| Crystal | Symmetry | Functional | Result |
|---|---|---|---|
| GaLiCl3Br | P1 | DFT (PBEsol) | calculated density 2.564 g cm⁻³; Li-site bond length averaged over the 4 nearest neighbours 2.416 Å |
| Bi3In4PS4 | Cm | DFT (PBEsol) | calculated density 6.313 g cm⁻³; average nearest-neighbor distance 2.559 Å; lattice parameter a 9.636 Å; b 8.146 Å; c-axis lattice parameter 9.086 Å; conventional unit cell angle β 113.3 degrees |
| TaWFe2Co8 | P-4m2 | DFT (PBEsol) | calculated density 11.54 g cm⁻³; average nearest-neighbor distance 2.403 Å; lattice parameter a 4.585 Å; c-axis lattice parameter 12.98 Å; Ta-site bond length averaged over the 16 nearest neighbours 2.731 Å |
| Au2Co2TeO6 | C2/m | r2SCAN meta-GGA | calculated density 8.004 g cm⁻³; average nearest-neighbor distance 1.987 Å; lattice parameter a 5.348 Å; b 9.277 Å |